DFT-PBE gives a neutral S-on-Ga antisite in a sheet of GaS (36-atom cell) a distance between the outermost atomic planes of 5.289 Å, an average outward movement of the atoms coordinating the defect site of 0.161 Å and a maximum atomic displacement in the host lattice of 0.580 Å.

DFT-PBEsol predicts that a neutral vacant Se site in a sheet of NbSSe (36-atom cell) has a distance between the outermost atomic planes of 3.306 Å, an average outward movement of the atoms coordinating the defect site of 0.258 Å and a maximum atomic displacement in the host lattice of 0.553 Å.

DFT-PBEsol predicts that a Cl substitutional on S in a sheet of SnSSe (25% Cl) has a distance between the outermost atomic planes of 3.282 Å, a mean dopant–neighbour distance over the 3 closest atoms of 2.785 Å and an areal strain based on area per atom of 2.261 %.

DFT-PBEsol predicts that a Ta substitutional on Mo in a sheet of MoO₃ (12.5% Ta) has a distance between the outermost atomic planes of 6.356 Å, a mean dopant–neighbour distance over the 5 closest atoms of 1.941 Å and an areal strain based on area per atom of 0.718 %.

DFT-PBE predicts that a slab cut parallel to the (110) plane of SrCa₂F₆ (about 10 Å thick ({111} on the underlying cubic axes), with H for the outermost F) has a distance between the outermost atomic planes of 8.200 Å and a shortest interatomic distance between a substituted site and the remainder of the film of 2.386 Å.

DFT-PBE gives a neutral vacant Sb site in a sheet of SnBiSbTe₄ (28-atom cell) a distance between the outermost atomic planes of 11.27 Å, an average outward movement of the atoms coordinating the defect site of 0.041 Å and a maximum atomic displacement in the host lattice of 0.186 Å.

DFT (r2SCAN) gives a neutral vacant S site in a sheet of NbS₂ (36-atom cell) a distance between the outermost atomic planes of 3.170 Å, an average outward movement of the atoms coordinating the defect site of 0.267 Å and a maximum atomic displacement in the host lattice of 0.674 Å.

DFT-PBEsol predicts that a Ca substitutional on Y in a sheet of YInSSe₂ (25% Ca) has a distance between the outermost atomic planes of 6.394 Å, a mean dopant–neighbour distance over the 3 closest atoms of 2.659 Å and an areal strain based on area per atom of -0.908 %.

DFT-PBEsol gives neutral antisite Se on the Sb sublattice in a sheet of Sb₂Se₃ (35-atom cell) a distance between the outermost atomic planes of 6.844 Å, an average outward movement of the atoms coordinating the defect site of -0.139 Å and a maximum atomic displacement in the host lattice of 0.206 Å.

DFT-PBEsol gives a neutral S vacancy (site 2 of 4) in a sheet of W2MoS4Se2 (27-atom cell) a distance between the outermost atomic planes of 3.289 Å, an average outward movement of the atoms coordinating the defect site of -0.027 Å and a maximum atomic displacement in the host lattice of 0.075 Å.

DFT (r2SCAN) gives a Si substitutional on B in a sheet of BN (25% Si) a distance between the outermost atomic planes of 0.633 Å, a mean dopant–neighbour distance over the 3 closest atoms of 1.692 Å and an areal strain based on area per atom of 6.768 %.

DFT-PBEsol predicts that a Ge substitutional on In in a sheet of InS (5.56% Ge) has a distance between the outermost atomic planes of 5.171 Å, a mean dopant–neighbour distance over the 4 closest atoms of 2.491 Å and an areal strain based on area per atom of 0.095 %.

DFT-PBE gives a Si substitutional on Sb in a sheet of Sb₂Te₃ (25% Si) a distance between the outermost atomic planes of 7.372 Å, a mean dopant–neighbour distance over the 6 closest atoms of 2.899 Å and an areal strain based on area per atom of -4.697 %.

DFT-PBEsol gives a neutral Te vacancy (next to 3 Sc) in a sheet of ScSbSeTe2 (35-atom cell) a distance between the outermost atomic planes of 6.921 Å, an average outward movement of the atoms coordinating the defect site of 0.281 Å and a maximum atomic displacement in the host lattice of 0.287 Å.

DFT-PBEsol predicts that a neutral vacant I site (next to 3 Mg) in a sheet of CaMg₂I₆ (27-atom cell) has a distance between the outermost atomic planes of 3.568 Å, an average outward movement of the atoms coordinating the defect site of -0.028 Å and a maximum atomic displacement in the host lattice of 0.197 Å.

DFT-PBE gives a neutral S vacancy in a sheet of Ga2SeS (32-atom cell) a distance between the outermost atomic planes of 5.089 Å, an average outward movement of the atoms coordinating the defect site of -0.250 Å and a maximum atomic displacement in the host lattice of 0.476 Å.